- 4Hb-tantalum diselenide, Pd replacing Ta (site 2 of 2), 1-in-12 replacement: r2SCAN+D3(BJ) substitution energy E_sub 2.8 eV
- 2H-CuO2Y, Sb replacing Cu, 1-in-8 replacement: r2SCAN (remark: doubtful) substitution energy E_sub 1.7 eV